DFT results

Within HSE06, iron carbonate [C2/c, No. 15] is found to have a largest absolute integrated magnetization in any Fe atomic sphere of 3.50 μ_B. Experiment gives FeCO3 (calcite type, R-3c) an ordered moment of 5 μB (for Fe, neutron diffraction).
Within HSE06, CsNiRuBr6 [P312, No. 149] is found to have a largest absolute integrated magnetization in any Ni atomic sphere of 1.65 μ_B and a largest absolute integrated magnetization in any Ru atomic sphere of 0.79 μ_B.
Within HSE06, Cs2AgMgF6 [P4/mmm, No. 123] is found to have a largest absolute integrated magnetization in any Ag atomic sphere of 0.56 μ_B.
Ba3ScHf2O9 [P-3m1, No. 164] was studied in HSE06, where its largest absolute integrated magnetization in any O atomic sphere equals 0.15 μ_B.